{"formula": "chlorinated (-111) surface of monoclinic HfO2 with terminal and bridging Cl coverages of 2.3 and 6.9 nm⁻², respectively", "case": "reaction Cl* + RuO4 → RuO4Cl* (bound by one of its O in the place of that Cl), at a gas pressure of 10 Pa, in a 1.31 nm² simulation cell", "xc": "transition-state theory on optB88-vdW//r2SCAN+rVV10", "remark": "r2SCAN+rVV10 missed its lab check on sticking probabilities; includes the strain of a crowded layer; the product can fall back, so it assumes a further step that takes 1 s", "log10 of the site-normalised net rate (s⁻¹) at 150 °C, parallel reactions not considered": -19.0, "log10 of the site-normalised net rate (s⁻¹) at 250 °C, parallel reactions not considered": -17.7, "log10 of the site-normalised net rate (s⁻¹) at 350 °C, parallel reactions not considered": -16.8, "log10 of the site-normalised net rate (s⁻¹) at 450 °C, parallel reactions not considered": -16.1}